Within HSE06 on r2SCAN geometries, an O atom (of a hydroxyl; neighbours Zn at 2.01 Å (which has 4 O), Zn at 2.06 Å (4 O), In at 2.34 Å (6 O); H at 0.968 Å; 0.97 Å from the defect) at interstitial H (charge -1; as a hydroxyl; nearest metals Zn at 2.6 Å, Zn at 2.7 Å, Zn at 2.8 Å, In at 2.9 Å and In at 3.3 Å) in amorphous InGaZnO4 (cooled at 270 K/ps) (remark: such values missed their lab check; a learned potential made the glass; metals trap two of the electrons, and in HSE06 such forms are almost never as stable as charge +1; includes a lasting rearrangement of the glass) is found to have an oxygen-17 quadrupolar coupling C_Q of -6.70 MHz and an electric-field-gradient (EFG) asymmetry η of 0.50.